Calculated properties

- Au6AgSn5 (Pm), neutral tin vacancy (VSn) (site 5 of 5), 24-atom cell: HSE06 density of states within about 0.4 eV of the Fermi level 0.322 states/eV per atom
- vanadium trifluoride (VF3) (Pnma): PBEsol density of states within about 0.4 eV of the Fermi level 0.635 states/eV per atom, spin polarisation near the Fermi level 100 %, largest spin moment on one atom 1.619 μB
- Mn4BeSn7 (Cm), close pair: r²SCAN density of states within about 0.4 eV of the Fermi level 0.565 states/eV per atom, spin polarisation near the Fermi level -28.26 %, net spin moment of the cell 26.45 μB, largest spin moment on one atom 3.635 μB
- BaFeP (P4/nmm): PBEsol density of states within about 0.4 eV of the Fermi level 0.836 states/eV per atom
- pentaniobium trisilicide (Nb5Si3) (Fmmm): TM density of states within about 0.4 eV of the Fermi level 0.416 states/eV per atom
- Sc4RuAg (P4/mmm), neutral silver vacancy (VAg), 24-atom cell: r²SCAN density of states within about 0.4 eV of the Fermi level 1.083 states/eV per atom
- HfGaAl2 (I4/mmm): optPBE-vdW density of states within about 0.4 eV of the Fermi level 0.310 states/eV per atom
- HfPtNiZn (I-4m2), Sc substituting for Hf, 1 in 8: r²SCAN density of states within about 0.4 eV of the Fermi level 0.389 states/eV per atom
- FeNiB (Ima2): r2SCAN+rVV10 density of states within about 0.4 eV of the Fermi level 0.553 states/eV per atom, spin polarisation near the Fermi level -54.15 %, largest spin moment on one atom 2.449 μB
- Sc5Pd4Zn (P4/mmm), neutral Pd vacancy (site 2 of 2), 40-atom cell: PBEsol density of states within about 0.4 eV of the Fermi level 0.789 states/eV per atom
- Y10Sn3As3 (P-62m), neutral oxygen at an interstitial site (O_{i}), 32-atom cell: LDA density of states within about 0.4 eV of the Fermi level 0.704 states/eV per atom
- Ge4Si5C3 (P3m1), substitutional antimony on the germanium site (SbGe) (site 1 of 4), 1 in 12: PBEsol density of states within about 0.4 eV of the Fermi level 0.158 states/eV per atom
- SrCuAs (P6_3/mmc), substitutional tin on the arsenic site (SnAs), 12.5% Sn: PBEsol density of states within about 0.4 eV of the Fermi level 0.173 states/eV per atom
- Cu3BiO4 (Pm-3n), neutral hydrogen at an interstitial site (H_{i}), 32-atom cell: HISS density of states within about 0.4 eV of the Fermi level 0.269 states/eV per atom
- NbIr2Co (P4/mmm), substitutional iron on the cobalt site (FeCo), 1 in 8: r²SCAN density of states within about 0.4 eV of the Fermi level 0.552 states/eV per atom
- Cr3Si-type Ti3Pt, substitutional yttrium on the platinum site (YPt), 1 in 8: r²SCAN density of states within about 0.4 eV of the Fermi level 1.115 states/eV per atom